FeMoSi2 (space group P21), +1.5% shear strain between [010] and [100] by MACE-MPA-0 (machine-learned potential) => E_strain 0.786 meV/atom, σ_shear 1.290 GPa
PtSSe (space group C2/m), +1.5% biaxial strain in the (010) plane by PBE+D3(BJ) => E_strain 3.329 meV/atom, average in-plane stress (tensile positive) 1.907 GPa
K2PdCl4 (space group P4/mmm), -0.75% biaxial strain in the (001) plane by r2SCAN => E_strain 0.512 meV/atom, average in-plane stress (tensile positive) -0.263 GPa
W2MoS4Se2, two-dimensional (2D) nanosheet, +3% biaxial strain in its plane by PET-OMat-S (machine-learned potential) => E_strain 24.57 meV/atom, mean in-plane 2D stress (positive = tensile) 4.152 N/m
Ta2O5 (space group Cmmm), +1% uniaxial strain along [010] by PBE => E_strain 1.028 meV/atom, σ (uniaxial, tension positive) 2.485 GPa
NbRu4MoC6 (space group P-6m2), +4.5% uniaxial strain along [0001], other dimensions held by MACE-MPA-0 (machine-learned potential) => E_strain 38.99 meV/atom, σ (uniaxial, tension positive) 27.30 GPa
wurtzite BN, +2.4% biaxial strain in the (0001) plane, other dimensions held by PET-OMAD-S (machine-learned potential) => E_strain 20.62 meV/atom, average in-plane stress (tensile positive) 22.05 GPa
Si7Ge3Sn4 (space group R3m), +3% biaxial strain in the (10-10) plane by PET-OMAD-S (machine-learned potential) => E_strain 15.03 meV/atom, average in-plane stress (tensile positive) 3.248 GPa